{"compound": "Mn3Ti3O", "space_group": "#162", "system": "2 + 2 superlattice", "method": "GAM", "electronic DOS in a window of about ±0.4 eV centered on the Fermi energy [states/eV per atom]": 0.777, "spin polarization ratio near the Fermi energy [%]": -13.83, "highest spin moment of any atom [Bohr magnetons]": 3.385}